Calculated properties

Crystal, Symmetry, Case, Theory, Remark, Result
(010)-oriented Cd2HgO3 surface, Imm2, 21.7 Å film, HISS+SOC, -, EA 5.7 eV
Co2Ag, P-3m1, -, DFT (r2SCAN), -, mean density of states in a window of roughly ±0.2 eV centred on EF 0.630 states/eV per atom; spin polarisation of the electronic states near the Fermi level -57.38 %; highest spin magnetic moment among all atomic sites 1.995 Bohr magnetons
Y2H2ClI3, P3m1, "substitutional Se impurity at the Cl site (SeCl), 1 in 4", DFT (LDA), doubtful: it includes the strain energy of another functional's geometry, substitution energy E_sub 2.9 eV
Ga6P5Sb, P3m1, "neutral antisite Ga on the P sublattice (GaP) (site 1 of 5), 48-atom cell, from the pure elements", r²SCAN+rVV10, doubtful, ΔEf 1.6 eV
Ta3W2Mo, P2/m, "(100) surface, 8.4 Å film", optB88-vdW, -, theoretical VBM–CBM gap 0.0 eV
Cd2SSe, Pmmn, "(100) surface, 3.9 Å film", hybrid DFT (HSE06), -, theoretical Eg (direct) 1.861 eV
zinc aluminum selenide, P-42m, "neutral missing Al atom (VAl), 56-atom cell, from the pure elements", DFT (LDA), doubtful: it includes the strain energy of another functional's geometry, ΔEf 4.3 eV
(001)-oriented NbRhPt3 surface, Cmcm, 7.7 Å film, DFT (PBEsol), -, mean density of states in a window of roughly ±0.2 eV centred on EF 0.815 states/eV per atom